Calculated properties

An O atom (bonded to 3 In; 3.18 Å from the defect) at an O vacancy (charge 0; the missing O was bonded to 2 Ga and 1 Zn; nearest metals Ga at 1.3 Å, Zn at 1.9 Å, Ga at 2.7 Å, Zn at 2.8 Å and In at 3.4 Å) in amorphous In-Ga-Zn-O (In:Ga:Zn = 2:1:2) was studied in LAK on r²SCAN geometries (remark: such values missed their lab check; a learned potential made the glass; includes a lasting rearrangement of the glass), where its C_Q (e²qQ/h) of ¹⁷O equals 4.29 MHz.

Ge on Al's site next to a vacancy of O in α-Al2O3 (space group R-3c) (net spin 0 μB at charge +3 and 1 μB at charge +2, in a metastable form at charge +2) was studied in r²SCAN + one-dimensional multiphonon theory with HSE06 coupling (remark: one charge is never the lowest (negative U); the pair isn't bound at some charges; other routes probably dominate; the repulsion is overstated; such values missed their lab check badly, and real capture can be far faster), where its σp (direct multiphonon, 300 K, q = +2) equals 1.5e-22 cm².

HBr(ads) → Br(ads) + H(ads) on Mo(321) with 7.2 Br atoms per nm² preadsorbed (in-plane cell area 1.11 nm²) was studied in RPBE//rev-vdW-DF2 (remark: the saddle is mainly another motion than the bond's breaking; the clean surface's value is doubtful), where its transition-state destabilisation relative to the clean surface, both energies referenced to the gas (positive = less stable) equals 0.66 eV.

Within optB86b-vdW on r²SCAN geometries, substitutional cadmium in hexagonal Os (space group P6₃/mmc) (remark: not checked against measurements) is found to have an E_sol(Cd) vs. bulk Cd of 2.51 eV.

Within HSE06 hybrid DFT, iron-doped wurtzite AlN (25% of cation sites) (zero external stress, random alloy modelled by one Al₃₆Fe₁₂N₄₈ SQS, no domain walls) (remark: not checked against measurements; an electronic state is unsure) is found to have an e33 piezoelectric coefficient of 1.39 C/m2, an e31 piezoelectric coefficient of -0.53 C/m2, an e15 piezoelectric coefficient of -0.24 C/m2 and a piezoelectric modulus e31,f of a laterally clamped film of -1.03 C/m2.

an additional C atom in a-TaC (one supercell, rate-limiting saddle of the lowest-barrier percolating path, C at 1.46 Å and Ta at 2.01, 2.04 and 2.11 Å nearby, without ZPE) was studied in PBEsol on rescaled r²SCAN geometries (remark: not checked against measurements; the glass itself settled at a site, which makes this unsure; a cell of the glass isn't fully settled; the settled glass's own saddles weren't calculated, which makes the barrier unsure; a most stable site has a host atom moved to another place, and a lower one may have been missed; the chain of hops may not join up in DFT; exchange with the host's own atoms wasn't searched, and may be easier; for H in metallic glasses such barriers are mostly above the measured ones; a learned potential made the glass), where its energy barrier to diffusion E_diff equals 3.68 eV.

Si-terminated C54-TiSi₂(111) with one Ti atom 1.8 Å below the surface replaced by Sc (cell edges a₀ < b₀ < c₀) was studied in BEEF-vdW on rescaled rev-vdW-DF2 geometries (remark: the same calculation in rev-vdW-DF2 missed its lab check on pure metals; the clean surface is partly reconstructed), where its formation energy of substitutional Sc on the Ti site (referenced to the elemental solids) equals 0.04 eV and its solute segregation energy (zero at the corresponding site 4.7 Å deep, negative where this site is more stable) equals -0.69 eV.

Within optB88-vdW//rev-vdW-DF2, the reaction Al(CH3CH(CH2)CH3)(acac)* → Al(acac)* + CH3CH(CH2)CH3* on Al-terminated NiAl(100) (acac: acetylacetonate) (remark: the same calculation in rev-vdW-DF2 missed its lab check) is found to have a transition-state energy relative to the adsorbed reactant of 1.49 eV.

Within DFT (PBEsol), the band of the antisymmetric deformation of CH3 bonded to N (mixed with the umbrella of CH3 bonded to N; the higher in wavenumber of 2 such; 2 modes per cell) at the reacting site before the step NMe2* → MeN=CH2* + H* (earlier: NMe2 is adsorbed alone) on bare Ru(0001) (1.0 nm² cell) (remark: not checked against measurements) is found to have an absolute IR intensity A per cell (E-field perpendicular to the surface) of 2.3 km/mol.

Within HSE06 hybrid DFT, a substitutional nitrogen impurity at the sulfur site in molybdenite (MoS₂) (space group P6₃/mmc) (2H polytype, at the measured lattice, charge -1, C3v symmetry, local vibrational mode: the highest of 3) is found to have a harmonic frequency ω of 595 cm-1.

S-site Sb in free-standing 1T-PtS₂ single layer was studied in HSE06 hybrid DFT, where its favored charge state with the Fermi energy at the gap centre equals -1 e, its highest stable charge state equals 1 e and its smallest stable q (signed) equals -1 e.

Within rev-vdW-DF2, the band of the Hf-Cl stretch of Cl bonded to Hf (2 modes per cell) at the reacting site after the step O-HfCl3* + H2O2 → O-HfCl2(OOH)* + HCl (earlier: HfCl4 binds at O-H and loses Cl as HCl) on (101) surface of α-cristobalite SiO₂ with 4.9 Q³ silanols/nm² (in-plane cell area of 1.6 nm²) (remark: the product may have lower forms) is found to have a mean length of the bonds involved in the stretch of 2.375 Å.

The reaction I(g) → I(surface) on initially bare 4H-SiC(11-20) after adsorption of 1.9 I per nm² (surface area of 1.07 nm² per cell) was studied in rev-vdW-DF2//r²SCAN+rVV10 (remark: r2SCAN+rVV10 missed its lab check on metals), where its coverage-averaged reaction energy, 0 → this coverage equals -2.61 eV.

Within r²SCAN with half a core hole, an O atom (neighbours Zn at 1.98 Å (which has 5 O), In at 2.06 Å (5 O), In at 2.11 Å (5 O)) in amorphous In-Ga-Zn-O (In:Ga:Zn = 4:1:1) (quenched configuration 7, free of defects, after an energy-lowering rearrangement, broadening width 1 eV, measured ZnO peak used as the energy calibration standard) (remark: not checked against measurements; a learned potential made the glass) is found to have a X-ray absorption cross-section σ at O K-edge peak 1 of 3 of 1.03 Mb, an O K-edge XAS peak cross-section (peak 2 of 3) of 0.79 Mb and an absolute height of the 3rd of 3 oxygen K-edge absorption peaks of 0.46 Mb.

Within r²SCAN on r²SCAN+rVV10 geometries, a surface Hf atom (bonded to 7 O, and to F of the adsorbate; 2.4 Å below the adsorbate-free surface's top heavy atom) beside reacted XeF2 (split into Xe (with no bond to the surface) and 2 × F (on Hf)) on hydroxylated monoclinic HfO2(-111), with 2.3 terminal OH, 2.3 bridging OH and 2.3 H2O per nm² (coverage 0.76 per nm²) (remark: other products may be lower) is found to have a Bader effective charge of hafnium in the ground state of 2.66 e and a Q_Bader of Hf (final state, incl. core-hole charge) of 2.80 e.

Within B2GP-PLYP-D3(BJ)//ωB97X-D3(BJ), the gas-phase dissociative ionization e⁻ + RhCp(vtms)(CO) → RhCp(CO)⁺ + SiMe3(vinyl) + 2 e⁻ (vtms: vinyltrimethylsilane) (remark: not checked against measurements) is found to have a thermochemical threshold at 0 K of 9.21 eV.

An O atom (bonded to 3 Ga at 1.86 to 1.89 Å) in amorphous In-Ga-Zn-O (In:Ga:Zn = 1:4:1) (no defects, quench #4) was studied in r²SCAN with semicore states (remark: such values missed their lab check; a learned potential made the glass), where its C_Q (e²qQ/h) of ¹⁷O equals 5.78 MHz.

Vanadium (V, which isn't a vacancy) on Al's site in zinc-blende AlAs (space group F-43m) (in its lowest form at each charge) was studied in DD-r²SCAN (remark: not checked against measurements), where its (0/-) thermodynamic transition level above the valence band edge equals 1.78 eV, its pressure coefficient of ε(0/-1) − EV equals 23 meV/GPa and its pressure coefficient of EC − ε(0/-1) equals -41 meV/GPa.

A substitutional titanium impurity at the magnesium site neighboring a substitutional lithium impurity at the magnesium site in rock-salt MgO (net charge +1 e) was studied in r2SCAN meta-GGA, where its Bader charge on a single O atom at 1.4 Å from the defect centre equals -1.47 e, its Bader charge on a single O atom at 1.5 Å from the defect centre equals -1.47 e, its mean Bader charge per atom for 2 O atoms lying 2.5 Å from the defect center equals -1.53 e, its mean Bader charge per atom for 2 O atoms lying 2.6 Å from the defect center equals -1.65 e, its average Bader charge of 2 O atoms 3.3 Å from the defect center (lower-valued of 2 types at that distance) equals -1.66 e and its average Bader charge of 2 O atoms 3.3 Å from the defect center (higher-valued of 2 types at that distance) equals -1.56 e.

H interstitial in an amorphous In-Si mixed oxide (In:Si = 5:1 by moles of metal) (per-site values, averaged) was studied in HISS (remark: a learned potential made the glass; not checked against measurements; only 6 of 18 sites gave a value; in r2SCAN it would probably ionise first at some sites; a larger cell would probably lower r2SCAN's barrier at some sites), where its min. single-hop energy barrier for hydroxyl formation from H bound to metal, charge state -1 equals 1.12 eV.

Within r²SCAN-D4//ωB97X-D3(BJ), the gas-phase ion-pair formation e⁻ + FeCpEt(CO)2 → FeCp(CO)2⁻ + C2H5⁺ + e⁻ (remark: not checked against measurements; the double hybrid and the other functionals disagree) is found to have a thermochemical threshold at 0 K of 8.50 eV.

Within optB86b-vdW on r²SCAN geometries, Sc migration by the vacancy mechanism in VN (space group P-6m2) (on V's site, paired with a vacancy of V) (remark: not checked against measurements; a structure wasn't relaxed in its final electronic state) is found to have a solute–vacancy binding enthalpy at 0 K (positive when the pair is bound) of 0.66 eV.

diffusion of boron along the Σ3 (112)[1-10] symmetrical tilt grain boundary in face-centered cubic iridium was studied in RPBE (remark: the same calculation in r2SCAN missed its lab check), where its energy difference between substitutional B and the most stable state of B there equals 0.96 eV and its E(B_i) − E(most stable B state there) equals 0.00 eV.

Within optB88-vdW//rev-vdW-DF2, the reaction CH3CH2CH3* → CH3CH2CH2* + H* on Si-terminated Mo5Si3(110) (remark: the same calculation in rev-vdW-DF2 missed its lab check) is found to have a transition-state energy relative to the adsorbed reactant of 1.15 eV and an ETS relative to the gas-phase reactant of 0.74 eV.

Within DD-r²SCAN, a substitutional nitrogen impurity at the oxygen site in monoclinic ZrO₂ (space group P2₁/c) (3-fold Zr-coordinated O site, mean distance 2.09 Å, total magnetic moment 1 μB for q = +4 and 0 μB for q = +3, metastable configuration for q = +3) (remark: it has rearranged away from the named sites; one charge is never the lowest (negative U); such values missed their lab check) is found to have a Franck–Condon shift dFC in charge state +4, from the geometry of charge state +3 of 1.80 eV, a mean number of phonons emitted (Huang–Rhys factor) on relaxing in charge state +4 from the charge +3 geometry of 45, an effective phonon frequency ħΩ for charge state +4 in the +4/+3 configuration coordinate diagram of 37 meV, a Franck–Condon shift dFC in charge state +3, from the geometry of charge state +4 of 1.81 eV, a mean number of phonons emitted (Huang–Rhys factor) on relaxing in charge state +3 from the charge +4 geometry of 32 and an effective phonon frequency ħΩ for charge state +3 in the +4/+3 configuration coordinate diagram of 54 meV.

The etch step (*N)3Si(NH2) + HCl(g) → (*N)3SiCl + NH3(g) (HCl replacing NH2) on amorphous Si₃N₄ slab bearing 4.3 NH₂ and 4.3 NH per square nanometer of surface (Si center with Si-N distances of 1.72, 1.75, 1.77 and 1.77 Å before reaction, 1.72 Å bond cleaved, 1.16 nm² simulation cell) was studied in RPBE//r²SCAN+rVV10 (remark: r2SCAN+rVV10 missed its lab check on barriers; a higher saddle may lie on the way; its edge-sharing tetrahedra may be unusually reactive; one patch of a glass that a learned potential made; one site of one small amorphous model; the saddle covers only a later part of the step; the surface is metastable, as it has a lower form), where its forward barrier from the adsorbed state equals 1.73 eV and its ΔE‡ measured from the separated reactants equals 1.02 eV.

Within optB86b-vdW on r²SCAN geometries, beryllium impurity atoms dissolved in hexagonal Zr (space group P6₃/mmc) (remark: the same calculation in r2SCAN missed its lab check) is found to have a Q_int (equilibrium, from the most stable site) of 1.30 eV.

the wet-etch step in which HF in water breaks the W-O bond of the WO₃ cluster model WO₂(OH)-OWO₂OH (extra explicit waters: 3, etchant: 1 M, path: new group binds to the metal first) was studied in ωB97M-V/C-PCM//B3LYP-D4 (remark: this method missed its lab check; the change with temperature is unreliable; the metal has fewer neighbors than in many solids, so may react far more easily than its film; the metal may hold too few waters; ωB97M-V's barriers on metals are below measured ones; forms with a further bridge, which can be much lower, were left out), where its log10 of the reaction rate per bond in 1/s from the Eyring equation at 80 °C with 1 M etchant equals 1.9.

Within r²SCAN with semicore states, an In atom (bonded to 5 O at 2.06 to 2.32 Å) (the higher in coupling of 2 such) in amorphous In-Ga-Zn-O (In:Ga:Zn = 3:2:1) (no defects, quench #7) (remark: such values missed their lab check, which had only other elements; a learned potential made the glass) is found to have a ¹¹⁵In NQCC (C_Q) of 497 MHz.

An O atom (of a hydroxyl; neighbours Ga at 1.91 Å (which has 4 O), Zn at 2.02 Å (4 O); H at 0.984 Å; 0.98 Å from the defect) at interstitial H (charge +1; as a hydroxyl; nearest metals Ga at 2.5 Å, Zn at 2.5 Å, Zn at 2.8 Å, Ga at 3.0 Å and Zn at 3.3 Å) in non-crystalline Ga-Zn oxide of metal composition Ga:Zn = 1:2 (broadened by 1 eV, energy scale aligned to the experimental peak of ZnO) was studied in r²SCAN with a full core hole (remark: not checked against measurements; a learned potential made the glass; includes a lasting rearrangement of the glass), where its X-ray absorption cross-section σ at O K-edge peak 1 of 3 equals 1.15 Mb, its O K-edge XAS peak cross-section (peak 2 of 3) equals 1.61 Mb and its absolute height of the 3rd of 3 oxygen K-edge absorption peaks equals 0.41 Mb.

Within RPBE//rev-vdW-DF2, the step SiH₃CH₃* → SiH₂CH₃* + H* on Cp-precovered CoSi(100) (Co/Si termination, 1.9 Cp nm⁻²) (in-plane cell area 1.56 nm²) (remark: it may split as it lands) is found to have a transition-state energy relative to the adsorbed reactant of 0.19 eV.

Within CCSD(T)//ωB97X-D3(BJ), the reaction of SiCl(CH₃)(OH)₂ with H₂O to form SiCl(OH)₃ and CH₄ in the gas phase is found to have an enthalpy of reaction at 298 K of -105.0 kJ/mol.